DFT results

Within HSE06, Ti3TaN [Pm-3m] is found to have a near-Fermi-level density of states (DOS, window half-width ≈ 0.4 eV) of 0.424 states/eV per atom. Within HSE06, Pd₃V₂ [I4/mmm] is found to have a near-Fermi-level density of states (DOS, window half-width ≈ 0.4 eV) of 0.681 states/eV per atom. Within HSE06, the Ni_W defect (6-fold site) in As₃W₂ [C2/m] (1 in 12) is found to have a near-Fermi-level density of states (DOS, window half-width ≈ 0.4 eV) of 0.278 states/eV per atom. The Al_Y (q = 0) defect (13-fold site) in Al₃N₂Y₉ [P3̄m1] (28-atom cell) was studied in PBEsol, where its near-Fermi-level density of states (DOS, window half-width ≈ 0.4 eV) equals 0.636 states/eV per atom. The Ga_Al defect in Al₂WZn [I4/mmm] (1 in 18) was studied in r2SCAN, where its near-Fermi-level density of states (DOS, window half-width ≈ 0.4 eV) equals 0.078 states/eV per atom. Co₄RhTi [F4̄3m] was studied in BLYP (remark: doubtful), where its near-Fermi-level density of states (DOS, window half-width ≈ 0.4 eV) equals 1.317 states/eV per atom, its spin polarization near EF equals -58.31 % and its largest local spin magnetic moment μ_spin equals 1.509 μB. Within r2SCAN+D3(BJ), the Sn_Al defect in AgAl₃Ti₂ [R3̄m] (1 in 12) is found to have a near-Fermi-level density of states (DOS, window half-width ≈ 0.4 eV) of 0.544 states/eV per atom, a spin polarization near EF of -34.36 %, a total magnetization of the cell of 6.408 μB and a largest local spin magnetic moment μ_spin of 0.784 μB. Within r2SCAN, a neutral Pd vacancy (next to 4 Se and 2 Sn) in Pd2SnSe3 [P-3] (36-atom cell) is found to have a near-Fermi-level density of states (DOS, window half-width ≈ 0.4 eV) of 0.403 states/eV per atom. Within LDA, Ga₂Sr₅ [C2/c] is found to have a near-Fermi-level density of states (DOS, window half-width ≈ 0.4 eV) of 0.991 states/eV per atom. Within PBEsol, a neutral Mg-on-Au antisite (next to 3 In and 6 Mg) in MgAuIn [P-62m] (27-atom cell) is found to have a near-Fermi-level density of states (DOS, window half-width ≈ 0.4 eV) of 0.315 states/eV per atom. The P_Se defect (site 1 of 3) in SSc₄Se₅ [C2/m] (1 in 15) was studied in r2SCAN+SOC, where its near-Fermi-level density of states (DOS, window half-width ≈ 0.4 eV) equals 0.183 states/eV per atom. Within r2SCAN, the V_Hf (q = 0) defect in Bi₂Hf₃MnSc₃ [P6̄2m] (27-atom cell) is found to have a near-Fermi-level density of states (DOS, window half-width ≈ 0.4 eV) of 0.675 states/eV per atom, a spin polarization near EF of 14.87 %, a total magnetization of the cell of 4.123 μB and a largest local spin magnetic moment μ_spin of 2.687 μB. NbW4AlN6 [P3m1] was studied in PBEsol, where its near-Fermi-level density of states (DOS, window half-width ≈ 0.4 eV) equals 0.599 states/eV per atom, its Voigt–Reuss–Hill shear modulus equals 71.55 GPa, its Hill-averaged Young's modulus equals 197.4 GPa, its elastic constant C11 equals 328.7 GPa, its elastic constant C12 equals 187.8 GPa and its elastic constant C13 equals 242.7 GPa. B₂C₆La [P6/mmm] was studied in PBEsol, where its near-Fermi-level density of states (DOS, window half-width ≈ 0.4 eV) equals 0.205 states/eV per atom, its Voigt–Reuss–Hill shear modulus equals 79.00 GPa, its Hill-averaged Young's modulus equals 203.5 GPa, its elastic constant C11 equals 565.1 GPa, its elastic constant C12 equals 100.8 GPa and its elastic constant C13 equals 29.94 GPa. Within PBEsol, a neutral Mg-on-Fe antisite in Mg2FeGa3 [P63/mmc] (36-atom cell) is found to have a near-Fermi-level density of states (DOS, window half-width ≈ 0.4 eV) of 0.505 states/eV per atom, a spin polarization near EF of -24.26 %, a total magnetization of the cell of 5.182 μB and a largest local spin magnetic moment μ_spin of 1.263 μB. The Pt_Ag (q = 0) defect in AgPtZr₄ [P4/mmm] (24-atom cell) was studied in PBEsol, where its near-Fermi-level density of states (DOS, window half-width ≈ 0.4 eV) equals 0.673 states/eV per atom. P₂Pd₇SnTe₂ [I4/mmm] was studied in LDA, where its near-Fermi-level density of states (DOS, window half-width ≈ 0.4 eV) equals 0.397 states/eV per atom. The In_Ge defect in CoGeMn₂ [P4/mmm] (1 in 8) was studied in LDA, where its near-Fermi-level density of states (DOS, window half-width ≈ 0.4 eV) equals 1.139 states/eV per atom, its spin polarization near EF equals 1.73 %, its total magnetization of the cell equals 38.86 μB and its largest local spin magnetic moment μ_spin equals 2.097 μB. Within HSE06, the Nb_Ta defect in AlCoIrTa [P4mm] (1 in 8) is found to have a near-Fermi-level density of states (DOS, window half-width ≈ 0.4 eV) of 0.416 states/eV per atom. The V_P (q = 0) defect in Bi₂PY₃ [P3̄m1] (24-atom cell) was studied in vdW-DF-cx, where its near-Fermi-level density of states (DOS, window half-width ≈ 0.4 eV) equals 0.340 states/eV per atom. Within r2SCAN+SOC, GeHfPd [P31m] is found to have a near-Fermi-level density of states (DOS, window half-width ≈ 0.4 eV) of 0.353 states/eV per atom. The V_Ge (q = 0) defect (site 1 of 7) in Ge₁₃Sn [Imm2] (28-atom cell) was studied in PBEsol, where its near-Fermi-level density of states (DOS, window half-width ≈ 0.4 eV) equals 0.186 states/eV per atom. The Nb_Mo (q = 0) defect (site 2 of 4) in Mo₁₅Nb [Pm3̄m] (32-atom cell) was studied in r2SCAN+D3(BJ)-ATM, where its near-Fermi-level density of states (DOS, window half-width ≈ 0.4 eV) equals 0.524 states/eV per atom. Within r2SCAN+SOC, the Pb_As defect (4-fold site) in As₃Ca₂Cu₄Ge [C222] (1 in 9) is found to have a near-Fermi-level density of states (DOS, window half-width ≈ 0.4 eV) of 0.261 states/eV per atom. Within PBEsol, La₁₀O₃Sn₄ [I4/mmm] is found to have a near-Fermi-level density of states (DOS, window half-width ≈ 0.4 eV) of 0.866 states/eV per atom. The La_Rh (q = 0) defect in Cu₄LaRh₂ [I4/mmm] (28-atom cell) was studied in r2SCAN, where its near-Fermi-level density of states (DOS, window half-width ≈ 0.4 eV) equals 0.634 states/eV per atom. The Ni_Pt defect (next to 6 Te) in Pt₂Te₃ [R3̄m] (1 in 16) was studied in PBEsol, where its near-Fermi-level density of states (DOS, window half-width ≈ 0.4 eV) equals 0.350 states/eV per atom. The Zr_Mo (q = 0) defect in In₃MoZr₄ [P4/mmm] (32-atom cell) was studied in r2SCAN+SOC, where its near-Fermi-level density of states (DOS, window half-width ≈ 0.4 eV) equals 0.654 states/eV per atom. The V_Te (q = 0) defect (next to 6 In) in Ga₂In₂STe₃ [R3m] (32-atom cell) was studied in LDA, where its near-Fermi-level density of states (DOS, window half-width ≈ 0.4 eV) equals 0.372 states/eV per atom. Cu7GaAl4 [P-1] was studied in r2SCAN+D3(BJ)-ATM, where its near-Fermi-level density of states (DOS, window half-width ≈ 0.4 eV) equals 0.210 states/eV per atom. Within LDA, CaNb₂Pt₂ [Fmmm] is found to have a near-Fermi-level density of states (DOS, window half-width ≈ 0.4 eV) of 1.080 states/eV per atom. Within r2SCAN+SOC, a neutral C vacancy (site 3 of 3) in Ta2NbC3 [P-3m1] (48-atom cell) is found to have a near-Fermi-level density of states (DOS, window half-width ≈ 0.4 eV) of 0.326 states/eV per atom.